DFT results

WNiB2 in Pnma
functional: DFT (r2SCAN)
ρ_calc: 12.07 g/cc
energy above the convex hull of competing phases: 32 meV/atom
energy of cohesion: 6.59 eV per atom
DOS at EF: 0.22 per eV per atom

Li3CuWO5 in P-1
functional: DFT (r2SCAN)
ρ_calc: 6.14 g/cc
energy above the convex hull of competing phases: 127 meV/atom
energy of cohesion: 5.07 eV per atom

AgMg2AlS4 in I-4
functional: DFT (r2SCAN)
ρ_calc: 2.95 g/cc
energy above the convex hull of competing phases: 23 meV/atom
energy of cohesion: 3.98 eV per atom

LiVCl3 in P-3m1
functional: DFT-PBE
ρ_calc: 1.72 g/cc
energy above the convex hull of competing phases: 349 meV/atom
energy of cohesion: 3.39 eV per atom

KCoFeO4 in P1
functional: r2SCAN+U
ρ_calc: 3.61 g/cc

Na2Au3Tl in R-3m
functional: DFT-PBE
ρ_calc: 10.19 g/cc
energy above the convex hull of competing phases: 47 meV/atom
energy of cohesion: 2.47 eV per atom
DOS at EF: 0.36 per eV per atom

Sc3SiC in Pm-3m
functional: DFT (r2SCAN)
ρ_calc: 3.37 g/cc
energy above the convex hull of competing phases: -49 meV/atom
energy of cohesion: 5.65 eV per atom
DOS at EF: 0.47 per eV per atom

Pt3Al in Pm-3m
functional: DFT (r2SCAN)
ρ_calc: 17.28 g/cc
energy above the convex hull of competing phases: 17 meV/atom
energy of cohesion: 5.88 eV per atom
DOS at EF: 0.69 per eV per atom
measured: Pt3Al (phase not stated): density = 17.453 g/cm³ (X-ray)

Mn8CoGa in Pc
functional: DFT (r2SCAN)
ρ_calc: 6.73 g/cc
energy of cohesion: 3.43 eV per atom
DOS at EF: 0.61 per eV per atom

Y5Fe2O12 in C2/m
functional: r2SCAN+U
ρ_calc: 5.16 g/cc
energy above the convex hull of competing phases: 25 meV/atom
DOS at EF: 0.14 per eV per atom

Cr2GeAs in P21
functional: DFT-PBE
ρ_calc: 7.60 g/cc
energy above the convex hull of competing phases: 102 meV/atom
energy of cohesion: 3.77 eV per atom
DOS at EF: 0.77 per eV per atom

Cs2InGaF6 in Fm-3m
functional: DFT (r2SCAN)
ρ_calc: 4.95 g/cc
energy above the convex hull of competing phases: 34 meV/atom
energy of cohesion: 3.98 eV per atom

MnFe2Si2 in P4/m
functional: DFT-PBE
ρ_calc: 6.93 g/cc
energy above the convex hull of competing phases: 49 meV/atom
energy of cohesion: 4.97 eV per atom
DOS at EF: 0.30 per eV per atom

AgO in P21/c
functional: DFT-PBE
ρ_calc: 7.16 g/cc
energy above the convex hull of competing phases: 30 meV/atom
energy of cohesion: 2.89 eV per atom
measured: density = 7.5 g/cm³ (298 K)

SrAuTeF in P4/nmm
functional: DFT (r2SCAN)
ρ_calc: 8.01 g/cc
energy above the convex hull of competing phases: 103 meV/atom
energy of cohesion: 4.12 eV per atom

KPbFe2O3F3 in Pmc21
functional: r2SCAN+U
ρ_calc: 5.99 g/cc
energy above the convex hull of competing phases: 34 meV/atom